Simulation summary

1. niobium silicide (NbSi2) (P6_222), interstitial B diffusion, rate-limiting transition state for 3D diffusion, B with 1 Si and 1 Nb neighbors: r2SCAN meta-GGA shortest boron-silicon distance 1.83 Å, shortest boron-niobium distance 1.99 Å, distance between the B atom and the closest Si site of the perfect lattice 1.16 Å, B jump distance 3.27 Å